Simulation summary

RPBE//rev-vdW-DF2 predicts that Si3H8* dissociation into SiH3SiH2SiH2* and H* on Si-terminated NbSi2(10-12) with 5.2 preadsorbed I atoms per nm² (1.53 nm² cell) (remark: the surface itself rearranges; the layer rearranges into a higher form than its reference, and a lower one may exist; any barrier to entering the layer is left out; no saddle, as the path falls straight to the products) has an E_max of the proposed path vs. gas-phase reactant of 0.64 eV. RPBE//rev-vdW-DF2 predicts that the surface reaction SiH2Cl2* → SiHCl2* + H* on CsCl-type RuSi (110), Ru/Si-terminated, carrying 12.3 O per nm² beforehand (0.97 nm² cell) (remark: the layer has a lower arrangement that the search missed; the surface itself rearranges; the search may have missed a lower arrangement of the layer; may include a further rebuilding of the surface; any barrier to entering the layer is left out; no saddle, and the path may rise further) has an E_max of the proposed path vs. gas-phase reactant of 1.06 eV. RPBE//rev-vdW-DF2 gives O3* → O2* + O* on Ir(111) with 5.8 × 10¹⁴ O atoms/cm² present beforehand (1.03 nm² cell) (remark: any barrier to entering the layer is left out; no saddle was found on the path) an E_max of the proposed path vs. gas-phase reactant of -1.47 eV. optB88-vdW//rev-vdW-DF2 gives I loss from SiH2I2* to form SiH2I* and I* on the Si-terminated (111) facet of C54-type TiSi2 already bearing 17.6 Ti adatoms per nm² (1.36 nm² cell) (remark: the same calculation in rev-vdW-DF2 missed its lab check on clean surfaces' barriers; no saddle, as the path falls straight to the products; a reactant or product has no intact minimum; further bonds break past the saddle) an E_max of the proposed path vs. gas-phase reactant of -1.08 eV. rev-vdW-DF2 gives the step O3* → O2* + O* on DMPD-precovered Ru(10-15) (1.2 DMPD/nm²) (1.69 nm² cell, dmpd: 2,4-dimethylpentadienyl) (remark: this method missed its lab check on clean surfaces' barriers; no saddle was found on the path) an E_max of the proposed path vs. gas-phase reactant of -4.08 eV. RPBE//rev-vdW-DF2 predicts that the reaction NiCp(NO)* → Ni(Cp)* + NO* on Al-terminated NiAl(100) (remark: it probably has a faster way to split; no saddle, as the path falls straight to the products) has an E_max of the proposed path vs. gas-phase reactant of -2.03 eV. optB88-vdW//rev-vdW-DF2 predicts that the reaction Si2H6* → 2 SiH3* on Mo(321) precovered with 5.4 Si per nm² (1.11 nm² cell) (remark: the same calculation in rev-vdW-DF2 missed its lab check on clean surfaces' barriers; the barrier may be far too high, as the top wasn't joined to the reactant; no saddle, as the path falls straight to the products; further bonds break past the saddle) has an E_max of the proposed path vs. gas-phase reactant of -1.82 eV. RPBE//rev-vdW-DF2 predicts that the elementary step MoF5* → MoF4* + F* on the Si termination of tetragonal MoSi2(112) at 19.4 nm⁻² Mo precoverage (1.24 nm² cell) (remark: the surface itself rearranges; the barrier may be far too high, as the top wasn't joined to the reactant; no saddle, as the path falls straight to the products; further bonds break past the saddle) has an E_max of the proposed path vs. gas-phase reactant of -3.94 eV. optB88-vdW//rev-vdW-DF2 gives Al(C2H5)3* → Al(C2H5)2* + C2H5* on the Al/Ir-terminated IrAl(110) surface with 3.9 preadsorbed Al atoms/nm² (1.02 nm² cell) (remark: the same calculation in rev-vdW-DF2 missed its lab check on clean surfaces' barriers; no saddle was found on the path; a reactant or product has no intact minimum) an E_max of the proposed path vs. gas-phase reactant of -1.87 eV. rev-vdW-DF2 predicts that the surface reaction SiHI3(ads) → SiHI2(ads) + I(ads) on ScSi(010) with mixed Sc/Si termination (c < a < b) (remark: this method missed its lab check; it probably has a faster way to split; no saddle, as the path falls straight to the products; a reactant or product has no intact minimum) has an E_max of the proposed path vs. gas-phase reactant of -4.20 eV.